{"compound": "LaSc4Te6", "space_group": "Cmcm, No. 63", "method": "Meep, on r2SCAN", "image contrast of the mask's dense lines [%]": 95.1, "two-pitch best-focus delta of the mask [nm]": 6.9}
{"compound": "Hf5O2N5", "space_group": "C2/m, No. 12", "method": "Meep, on r2SCAN", "image contrast of the mask's dense lines [%]": 99.8, "two-pitch best-focus delta of the mask [nm]": 12.0}
{"compound": "YScMg6", "space_group": "P4/mmm", "method": "Meep, on r2SCAN", "image contrast of the mask's dense lines [%]": 94.7, "two-pitch best-focus delta of the mask [nm]": 20.4}
{"compound": "perovskite Sc3AlN", "method": "Meep, on r2SCAN", "image contrast of the mask's dense lines [%]": 93.1, "two-pitch best-focus delta of the mask [nm]": 11.0}